First-principles data

| formula | symmetry | case | method | remark | step dipole moment per repeat unit (positive when it reduces the work function) [D] |
|---|---|---|---|---|---|
| cobalt (Co) | Fm3̄m | [011] step on the (100) surface, no reconstruction, monolayer-high, from the (11 1̄ 1) vicinal surface with 13.5 Å wide terraces | r²SCAN+rVV10 on rescaled PBEsol geometries | such dipoles came out smaller than the few measured ones | 0.014 |